{"compound": "ThPt3", "space_group": "Pm-3m", "method": "r2SCAN", "center of gravity of the occupied Pt d-projected DOS [eV]": -4.48}
{"compound": "Pt3Sb", "space_group": "Pm-3m", "method": "r2SCAN", "center of gravity of the occupied Pt d-projected DOS [eV]": -3.73}
{"compound": "Cu3Au-type ZrPt₃", "method": "r2SCAN", "center of gravity of the occupied Pt d-projected DOS [eV]": -4.49}